Compound  Space group  System  Functional  Remark  Result
anatase TiO2  I4_1/amd  N_O-N_O, charge +2, atom: O with 3 Ti at 1.87 to 1.96 Å, 2.8 Å from the defect  PBEsol ΔSCF on r²SCAN geometries  such values missed their lab check  O 1s core-level binding energy shift from the defect-free crystal 0.51 eV
Al2O3 on In0.5Ga0.5As(001) with As termination  -  O atom (bonded to 2 Al at 1.71 to 1.76 Å with an angle of 150°; 2.1 Å into the amorphous Al2O3 from the interface) in a stack  PBEsol ΔSCF on HSE06 geometries  atoms' shifts narrowly missed their lab check; one small model of the interface; the alloy is an ordered stand-in  oxygen 1s binding energy minus its average over the interior of the amorphous Al2O3 layer -1.67 eV; initial-state O 1s core-level shift with respect to the average line position inside the a-Al2O3 -1.15 eV; final-state (relaxation) component of the O 1s chemical shift referenced to the mean peak position inside the amorphous Al2O3 -0.52 eV
ZrO2 on Al2O3 (both amorphous)  -  O atom (bonded to 4 Al at 1.82 to 2.12 Å; 3.9 Å into the amorphous Al2O3 from the interface) in a stack  HSE06 ΔSCF  atoms' shifts narrowly missed their lab check; one small model of the interface; includes this model's interface dipole  oxygen 1s binding energy minus its average over the interior of the amorphous ZrO2 layer 1.45 eV
low-density a-InGaZnO4 (ρ = 5.24 g/cm³)  -  O atom (of a hydroxyl; neighbours Ga at 1.85 Å (which has 4 O), Zn at 2.04 Å (3 O); H at 0.984 Å; 0.98 Å from the defect) at interstitial H (charge -1; as a hydroxyl; nearest metals Ga at 2.3 Å, Zn at 2.6 Å, Ga at 2.7 Å, Ga at 3.0 Å and In at 3.6 Å)  LAK ΔSCF on r²SCAN geometries  a learned potential made the glass; metals trap two of the electrons, and in HSE06 such forms are almost never as stable as charge +1; without the cell's charged background, about 0.2 eV higher per unit of positive charge  O 1s chemical shift in binding energy, referenced to the average of all O sites in the defect-free film 1.61 eV
monoclinic HfO2(010) sandwiched between W(110) electrodes with 5.6 additional O atoms/nm²  -  O atom (bonded to 2 Hf at 2.02 to 2.05 Å and 1 W at 2.05 Å; 1.9 Å into the monoclinic HfO2(010) from the electrode's outer plane) in a stack  LAK ΔSCF on r²SCAN geometries  atoms' shifts narrowly missed their lab check; one small model of the interface; the shift's zero is unsure by a few tenths of an eV  O 1s XPS chemical shift referenced to the average binding energy of sites 3 to 5.5 Å from the metal in monoclinic HfO2(010) -0.31 eV
amorphous In-Zn oxide (In:Zn = 1:3)  -  O atom (neighbours Zn at 2.08 Å (which has 5 O), Zn at 2.09 Å (5 O), In at 2.10 Å (5 O), In at 2.12 Å (5 O)), defect-free, quenched sample 2  r²SCAN ΔSCF  not checked against measurements; a learned potential made the glass  O 1s chemical shift in binding energy, referenced to the average of all O sites in the defect-free film -0.38 eV
α-quartz GeO2  -  point defect v_Ge, charge 0, atom: O with 2 O at 1.42 to 1.48 Å, part of the defect  r²SCAN ΔSCF  such values missed their lab check  O 1s core-level binding energy shift from the defect-free crystal 3.24 eV; initial-state component of the oxygen 1s XPS chemical shift, referenced to the defect-free host 3.15 eV; screening contribution to the O 1s binding-energy shift with respect to the pristine crystal 0.09 eV
hydroxylated (-111) surface of monoclinic HfO2 with 2.3 terminal and 2.3 bridging OH groups per nm²  -  O atom (bonded to H and C, and to Hf of the surface; donating an H bond to O) of intact adsorbed EtOH, coverage 0.76 per nm²  r²SCAN ΔSCF on r²SCAN+rVV10 geometries  not checked against measurements  core-level O 1s binding-energy shift (relative to O bonded to H and C in gaseous EtOH) -0.94 eV; initial-state part of the O 1s shift (relative to O bonded to H and C in gaseous EtOH) 1.05 eV; final-state (screening) part of the O 1s shift (relative to O bonded to H and C in gaseous EtOH) -1.99 eV
SiO2 on (001) silicon (model 3)  -  O atom (bonded to 2 Si at 1.62 to 1.64 Å with an angle of 132°; 3.9 Å from the defect's centre; 1.7 Å into the Si from the interface) at a regular Si-Si bond with added H (charge -1; 0.5 Å into the Si from the interface) in a stack  PBEsol ΔSCF on HSE06 geometries  atoms' shifts narrowly missed their lab check; one small model of the interface; the passivant doesn't stay bonded at the defect; the named bond stays whole, and another breaks  EB(O 1s, with defect) − EB(O 1s, same atom without defect) -0.24 eV; O 1s core-level shift in the initial-state approximation, with respect to the same atom in the absence of the defect -0.24 eV; final-state (screening) contribution to the O 1s binding energy shift relative to the same atom in the defect-free structure 0.00 eV
amorphous indium gallium oxide with an atomic In:Ga ratio of 1:1  -  O atom (neighbours Ga at 1.91 Å (which has 5 O), In at 2.09 Å (4 O), In at 2.13 Å (5 O); 3.06 Å from the defect) at an O vacancy (charge 0; the missing O was bonded to 2 In and 1 Ga; nearest metals In at 1.8 Å, In at 2.3 Å, Ga at 3.0 Å, Ga at 3.1 Å and Ga at 3.3 Å)  HSE06 ΔSCF on r²SCAN geometries  not checked against measurements; a learned potential made the glass  O 1s chemical shift in binding energy, referenced to the average of all O sites in the defect-free film -0.58 eV
Hf0.5Zr0.5O2 (orthorhombic, (100) orientation) on Al2O3 (amorphous)  -  O atom (bonded to 3 Al at 1.75 to 1.97 Å; 2.4 Å from the defect's centre; 2.4 Å into the amorphous Al2O3 from the interface) at interstitial H (charge -1; 2.3 Å into the amorphous Al2O3 from the interface) in a stack  PBEsol ΔSCF on HSE06 geometries  atoms' shifts narrowly missed their lab check; one small model of the interface; the alloy is an ordered stand-in; includes a wider rearrangement of the stack; atoms move off their sites  EB(O 1s, with defect) − EB(O 1s, same atom without defect) -0.84 eV; O 1s core-level shift in the initial-state approximation, with respect to the same atom in the absence of the defect -0.88 eV; final-state (screening) contribution to the O 1s binding energy shift relative to the same atom in the defect-free structure 0.04 eV
bare Ir(111)  -  O atom (bonded to H and O, and to Ir of the surface) of intact adsorbed H2O2, coverage 0.98 per nm²  PBEsol ΔSCF on r²SCAN+rVV10 geometries  not checked against measurements; at best metastable, as a reacted form is lower  O 1s BE shift from O bonded to H and O in H2O2 vapor, with the adsorbate-free surface's WF added -2.19 eV